Computed values

| formula | space group | theory | elastic Debye temperature [K] |
|---|---|---|---|
| ZrHfN2 | Pmmn | DFT-r2SCAN | 580.7 |